Calculations on an O vacancy near the interface of amorphous ZrO2 on amorphous Al2O3 (0.1 Å into the amorphous Al2O3 from interface 1, total charge +1, reaction: H in the O vacancy → the vacancy + H on a nearby anion) with HISS + transition-state theory with a kT/h prefactor (remark: one path at one site in one model; not checked against measurements) yield a log10(k$_f$/s⁻¹) with zero-point energy correction at 125 °C of -15.6 and a log10(k$_f$/s⁻¹) with zero-point energy correction at 400 °C of -3.7.
Calculations on the Si(OH)$_3$-N(SiH$_3$)$_2$ + NH$_3$ reaction in water (Si–N bond breaking, silicon nitride cluster model) (with 3 extra explicit water molecules and 1 M etchant, via an associative route) with ωB97M-V/SMD//B3LYP-D4 (remark: this method missed its lab check; the change with temperature is unreliable; ωB97M-V's Si-N barriers are far below those from measured etch rates) yield an activation free energy at 80 °C (largest rise from the reactants or any earlier minimum) of 123.4 kJ/mol and a log10(k$_{Eyring}$/s⁻¹) per bond at 80 °C with 1 mol/L etchant of -5.4.
With HSE06 ΔSCF on r²SCAN+rVV10 geometries, we obtain for a C atom (in a molecule with no bond to the surface; bonded to 3 H and O) of intact adsorbed Hf(MeCp)2Me(OMe) on a-SiO$_2$ (4.1 Si-CH$_3$/nm²) (θ = 0.69 nm⁻²) (remark: not checked against measurements; one small patch, and a learned potential made the glass) a core-level C 1s binding-energy shift (relative to C bonded to 3 H and O in gaseous Hf(MeCp)2Me(OMe)) of -0.81 eV.
Calculations on a shorted capacitor of polar (Pca21) Hf0.5Zr0.5O2 (111) between Ru(0001) electrodes (6 cation planes thick, ordered alloy, hcp Ru strained to fit the film, abrupt single-domain model, polarization counted from cubic fluorite, with Al in place of all the outermost cations and 1/2 O removed for each outermost cation at its top interface, polarized away from the top interface) with LDA on r²SCAN+rVV10 geometries (remark: not checked against measurements) yield a normal component of the electric field within the film (negative if directed against the polarisation) of 0.3 MV/cm.
Calculations on the mean line of the regular Si atoms inside the amorphous SiO2 on the channel's lower face in a stack of Hf0.5Zr0.5O2/SiO2 on Si(001) with r²SCAN ΔSCF on HSE06 geometries (remark: one small model of the interface; the frozen core made Si's shifts 12% too large in test molecules; includes this model's interface dipole) yield a Si 2p binding energy shift relative to the average inside the Si layer of 4.01 eV.
With PBEsol on rescaled r²SCAN geometries, we obtain for interstitial Br in Ir [Fm-3m] (under 1 bar of Br2, if no compound forms) (remark: not checked against measurements; the small cell strains the interstitial, raising its energy) a common logarithm of the equilibrium Br-to-host atom ratio in solid solution at 100 °C of -153.9, a common logarithm of the equilibrium Br-to-host atom ratio in solid solution at 400 °C of -87.7 and a common logarithm of the equilibrium Br-to-host atom ratio in solid solution at 800 °C of -56.9.
Calculations on the gas-phase dissociative electron attachment e⁻ + NbCl4(NHMe) → NbCl4⁻ + NHMe with PBE0-D3(BJ)//ωB97X-D3(BJ) (remark: not checked against measurements) yield a thermochemical threshold at 0 K of -0.01 eV.
With rev-vdW-DF2, we obtain for an ordered monolayer of the thiol C4H10S (R-SH → RS* + ½ H2, R = butyl) on clean W(110) single-crystal surface (packing density 4.04 molecules/nm², 2 per supercell) (remark: this kind of calculation missed its lab check) a d$_{SAM}$ (top uncoated-surface atom to top adsorbate atom, excl. H) of 6.0 Å.
With r²SCAN-D4//ωB97X-D3(BJ), we obtain for gaseous RuCl2(CO)⁺ (quartet, cation of: carbonyldichlororuthenium) (remark: a ground state's spin is unsure) an electronic energy of the doublet relative to the quartet of 0.18 eV.
With DFT-r2SCAN, we obtain for a Ga atom (with a share of the trapped electrons; neighbours O at 1.88, 1.89 and 1.90 Å; nearest metal Ga at 2.42 Å; 3.06 Å from the defect) at an O vacancy holding one H (charge -1; as H on metal; the missing O was bonded to 3 Ga; nearest metals Ga at 1.8 Å, Ga at 2.4 Å, Ga at 2.5 Å, Ga at 2.6 Å and Zn at 3.0 Å) in amorphous Ga-Zn-O with Ga:Zn = 2:1 (remark: a learned potential made the glass; metals trap two of the electrons, and in HSE06 such forms are almost never as stable as charge +1) a sphere-projected s population difference for the same atom (defective minus defect-free) of 0.07.
With PBE0-D3(BJ)//ωB97X-D3(BJ), we obtain for dissociative electron attachment to gas-phase Rh(NH$_2$) giving NH$_2$⁻ and Rh (remark: not checked against measurements; a ground state's spin is unsure; an atom's spin-orbit lowering may be too small) a thermochemical threshold at 0 K of 1.96 eV.
Calculations on an extra Ga atom in organosilicate glass (SiCOH) with two methyl groups to three Si (charge +1, Fermi level at mid-gap, mean over cells' lowest sites) with r²SCAN+rVV10 on r²SCAN geometries (remark: not checked against measurements; the glass is a bond-switching model) yield a formation energy in the Ga-rich limit (bulk Ga reference) of 1.26 eV and a solution energy relative to an isolated Ga atom of -1.77 eV.
With PBEsol (partly with r²SCAN force constants) + T-matrix and Boltzmann transport, we obtain for substitutional tellurium on the phosphorus site ($\mathrm{Te_{P}}$) in zincblende InP (charge state +1, free-carrier scattering neglected, defect concentration 1 × 10²⁰ cm⁻³) (remark: the same calculation in r2SCAN missed its lab check on dopants that give free carriers; the defect's scattering is probably a little low) an average rate of phonon scattering by defects at 0.5 THz of 0.064 ns⁻¹, an average rate of phonon scattering by defects at 1 THz of 3.2 ns⁻¹, an average rate of phonon scattering by defects at 1.5 THz of 72 ns⁻¹, an average rate of phonon scattering by defects at 2 THz of 29 ns⁻¹ and an average rate of phonon scattering by defects at 3 THz of 5.0 ns⁻¹.
With PBEsol on r²SCAN geometries, we obtain for the γ-line for a rigid shift of 1/3[$\bar{1}$2$\bar{1}$0] on the (10$\bar{1}$0) plane of CdSe [P6$_3$mc] (cut through the narrow interlayer gap, 1.25 Å wide) (remark: not checked against measurements) an unstable stacking fault energy γ$_{usf}$ with in-plane relaxation also allowed of 848 mJ/m².
Calculations on one H2 molecule in BPSG (Si$_{28}$B$_6$P$_4$O$_{75}$ model, Si:B:P = 14:3:2) with r²SCAN+rVV10 (remark: not checked against measurements; the glass is a bond-switching model; in some cells one of the path's saddles is unconfirmed, so the barrier may be too low) yield a median permeation activation energy E$_P$ (5 cells, maximum along the most favorable pathway through the glass, measured from the free gas) of 0.24 eV, an E$_{perm}$ incl. ZPE (top of easiest path through the glass vs. free gas, median of 5 cells) of 0.35 eV, a 5-cell median of the bottleneck energy on the easiest diffusion path through the glass, relative to the most stable site of 0.36 eV and a ZPE-corrected E$_a$ for diffusion (energy maximum on the lowest-barrier route through the amorphous solid, relative to the deepest site, median of 5 cells) of 0.41 eV.
Calculations on one Bi atom on a free-standing trigonal-prismatic (1H) WSe$_2$ monolayer missing one Se atom from its upper face (at the transition state for crossing the sheet) with r²SCAN+rVV10 yield a height above the mid-plane of the sheet of -1.66 Å, a Q$_B$(Bi) of 0.41 e, a Hirshfeld spin moment of Bi of 0.03 μ_B, a net spin moment of 1 μ_B, a nearest-neighbour Bi–Se distance of 2.55 Å and a nearest-neighbour Bi–W distance of 2.79 Å.
With rev-vdW-DF2, we obtain for *AlH(CH$_3$)$_2$Cl → *Al(CH$_3$)$_2$Cl + *H on the Al/Ir-terminated IrAl(110) facet a TS Al···H distance (bond cleavage) of 2.80 Å, a magnitude of the imaginary frequency at the transition state in the rigid-slab approximation of 342 cm-1, a total net Bader charge of the adsorbed species in the TS geometry of 0.13 e and a ZPE difference between transition state and initial state of -0.07 eV.
Calculations on an O atom (bonded to 1 Ga and 3 Zn; 3.86 Å from the defect) at an O vacancy holding two H (charge +2; as one H on metal and a hydroxyl; the missing O was bonded to 4 Zn; nearest metals Zn at 2.1 Å, Zn at 2.2 Å, Zn at 2.3 Å, Zn at 2.8 Å and Zn at 3.7 Å) in amorphous Ga-Zn oxide (Ga:Zn = 1:5) with HSE06 on r²SCAN geometries (remark: such values missed their lab check; a learned potential made the glass; the sign means little, as η is near 1) yield a C_Q (e²qQ/h) of ¹⁷O of -2.60 MHz.
Calculations on heavily tantalum-doped β-Ga$_2$O$_3$ (C2/m) with dopants occupying 4.17% of the gallium sites (1.6×10²¹ atoms/cm³) (r2SCAN cell dimensions of the dopant-free crystal, periodic neutral dopants on 6-coordinate sites with O ligands, spin-orbit effects excluded) with LAK on r²SCAN geometries (remark: not checked against measurements) yield a ΔE on doping (lowest sublevel of the split CB edge, majority spin) of -0.093 eV, a spectral weight of the lowest level arising from conduction-band-edge splitting in the majority-spin channel of 56 %, a shift of the second-lowest majority-spin component of the split CBM relative to the undoped CBM of 0.178 eV and a spectral weight of the second-lowest level into which the conduction band edge splits (majority spin) of 42 %.
With RPBE//rev-vdW-DF2, we obtain for the reaction CH3C(CH2)C(CH3)CH3* → dmbd* + H* on Ru(0001) (dmbd: 2,3-dimethylbutadiene) (remark: not checked against measurements) a Δ$_r$E for separately adsorbed species of -0.55 eV.
With DFT-r2SCAN, we obtain for an O atom (neighbours Zn at 1.89 Å (which has 3 O), In at 2.09 Å (4 O), In at 2.13 Å (6 O); 3.0 Å from the defect) at an O vacancy holding one H (charge -1; as H on metal; the missing O was bonded to 1 In and 3 Zn; nearest metals Zn at 2.0 Å, Zn at 2.1 Å, Zn at 2.4 Å, In at 2.5 Å and Zn at 3.1 Å) in amorphous In-Zn-O with In:Zn = 1:3 (remark: not checked against measurements; a learned potential made the glass; it may ionize in a larger cell; metals trap two of the electrons, and in HSE06 such forms are almost never as stable as charge +1; includes a lasting rearrangement of the glass; without the cell's charged background, about 0.2 eV higher per unit of positive charge; with the core hole its sign may differ) an O 1s XPS binding energy shift (initial-state approximation) referenced to the mean of all O sites in the defect-free film of -0.55 eV and an initial-state oxygen 1s core-electron binding energy minus that of the same atom without the defect of -0.53 eV.
Calculations on a C atom (in C2H6In; bonded to 3 H and In; one of 2 alike) of reacted InMe3 (split into C2H6In (on Al) and CH3 (on Al)) on bare Al(111) (coverage 0.91 per nm²) with RPBE ΔSCF on r²SCAN+rVV10 geometries (remark: not checked against measurements; other products may be lower) yield a chemical shift ΔE$_b$ of the C 1s core level, vacuum-referenced by adding the adsorbate-free surface's work function, relative to C bound to 3 H and In in an isolated In(CH3)3 molecule of -1.96 eV.
With ωB97X-D3(BJ), we obtain for gaseous RhBr(CO)3⁻ (doublet, anion of: bromotricarbonylrhodium) a Hirshfeld partial charge on rhodium of 0.08 e, a Hirshfeld partial charge on bromine of -0.50 e, a lowest Hirshfeld charge on any carbonyl ligand of -0.22 e, a highest Hirshfeld charge on any carbonyl ligand of -0.18 e, an unpaired spin population on rhodium from Hirshfeld analysis of 0.44 and an unpaired spin population on bromine from Hirshfeld analysis of 0.09.
Calculations on substitutional platinum ($\mathrm{Pt_{Mo}}$) in Mo [Im$\bar{3}$m] with RPBE (remark: the same calculation in PBEsol missed its lab check) yield a relaxation volume ΔV$_{rel}$ of -0.1 Å3, a rate of change of formation energy with (110) in-plane biaxial tensile strain of 1 meV/% and a strain derivative of the defect formation energy under uniaxial tension along [100] of 0 meV/%.
Calculations on an O atom (bonded to 2 In and 2 Zn at 1.93 to 2.19 Å) in amorphous phase of In-Ga-Zn-O with 3:1:2 cation stoichiometry (defect-free, melt-quenched sample 2) with HSE06 on r²SCAN geometries (remark: such values missed their lab check; a learned potential made the glass) yield a C_Q (e²qQ/h) of ¹⁷O of -2.18 MHz.
Calculations on a free-standing [100] NW (diameter 0.78 nm) of TaP [I4$_1$md] (wire stoichiometry Ta$_5$P$_5$, 10 atoms in the 1D unit cell) with PBEsol on rescaled r²SCAN geometries yield an electronic density of states at the Fermi energy, N(E$_F$) of 0.300 states/(eV atom).
With r²SCAN+rVV10, we obtain for one Cr atom on free-standing pristine graphene, at 4% biaxial tension (where it lands) a Q$_B$(Cr) of 0.39 e and a nearest-neighbour Cr–C distance of 2.36 Å.
Calculations on the removal of one surface atom as AlF3(g) on initially clean AlN(10$\bar{1}$0) with 6.5 adsorbed HF molecules per nm² (surface area of 0.93 nm² per cell) with RPBE//r²SCAN+rVV10 (remark: not checked against measurements; an upper bound) yield an E$_{removal}$ (easiest site found, any ligands from the surface) of 6.20 eV.
Calculations on a Zn atom (bonded to 4 O at 1.90 to 2.07 Å) in low-density non-crystalline InGaZnO$_4$ (mass density 4.75 g/cm³) (defect-free, melt-quenched sample 5) with r²SCAN with semicore states (remark: such values missed their lab check; a learned potential made the glass) yield an electric quadrupole interaction constant C_Q(⁶⁷Zn) of -23.0 MHz.
Calculations on the aqueous cleavage of the Ge-H bond of Ge(GeH3)3-H (a cluster model of germanium) by water (3 further explicit waters, in pure water, direct path with no adduct) with r²SCAN-D4/SMD//B3LYP-D4 (remark: this method missed its lab check) yield a free energy of the pre-reaction complex with respect to the isolated reactants at 25 °C of 18.6 kJ/mol, a Gibbs energy of activation Δ‡G from separated reactants (germanium–oxygen bond formation, germanium–hydrogen bond cleavage and 4 hydrogen transfers, T = 25 °C) of 177.2 kJ/mol and a relative free energy of the product complex (PC) at 25 °C, with the sum of the isolated reactants set to zero of 16.3 kJ/mol.
Calculations on RhH(PF$_3$)$_4$(a) → RhH(PF$_3$)$_3$(a) + PF$_3$(a) on the rhodium (111) surface with r²SCAN+rVV10//rev-vdW-DF2 (remark: the same calculation in rev-vdW-DF2 missed its lab check; an adsorbed state has a lower form, perhaps behind a barrier; no saddle was found on the path; the slab's lower magnetic state isn't used) yield a maximum energy along the proposed reaction path, relative to the adsorbed reactant of 0.00 eV.
Calculations on one Sc atom on free-standing pristine monolayer 1T-TiS2 with HSE06+rVV10 on r²SCAN+rVV10 geometries (remark: the same calculation in r2SCAN+rVV10 missed its lab check) yield a binding energy at the global-minimum site with respect to the free atom, positive if bound of 5.47 eV and a saddle-point energy for passing through, measured from the free-atom limit of -3.02 eV.